When a neutral O interstitial in Ba3FeBi2O9 in P-3m1 (30-atom cell) is calculated with PBEsol+DMFT, the maximum long-time d-shell magnetic moment in the paramagnetic phase is 4.417 Bohr magnetons and the max. d-shell μ_inst is 4.487 Bohr magnetons. When a (100) slab of tetragonal LiMgBN2 in I-4m2 (7.6 Å thick) is calculated with DFT-r2SCAN, the E_vac − E_VBM is 4.94 eV. When neutral Vac(Mo) in cubic VMoMn4 in F-43m (24-atom host supercell) is calculated with DFT-PBEsol, the D(E) averaged from about 0.4 eV below to about 0.4 eV above E_F is 1.365 states/eV per atom. We ran DFT-PBEsol on a (100) slab of monoclinic Co2Pt in C2/m (11.6 Å thick) and found that its D(E) averaged from about 0.2 eV below to about 0.2 eV above E_F is 1.153 states/eV per atom, its spin polarization around the Fermi energy is -68.02 % and its largest atomic spin magnetic moment is 2.006 Bohr magnetons. When Li(Ga) (site 3 of 3) in orthorhombic Y2Au3Ga4Al in C222 (1 in every 12 substituted) is calculated with DFT-PBEsol, the lattice parameter a is 5.767 Å, the b is 5.778 Å, the cell length c is 11.28 Å, the average nearest-neighbor distance at the 5-coordinate dopant site is 2.498 Å and the ΔV/V (per-atom volumes) is -0.405 %. We ran DFT-PBEsol on the (10-10) surface of Ca3Bi2Sb in P63/mcm (14.3 Å film) (remark: doubtful) and found that its specific surface energy is 0.60 J m⁻². When Sn substituting for P in AgZnPO4 in I-4 (1 in 5) is calculated with r2SCAN+rVV10, the calculated maximum gap around the Fermi energy is 1.749 eV and the calculated gap between the highest occupied and lowest unoccupied levels is 0.000 eV. We ran DFT-PBEsol on tetragonal Hf8Co4Cu3Rh in I4/mmm and found that its calculated bandgap energy is 0.00 eV.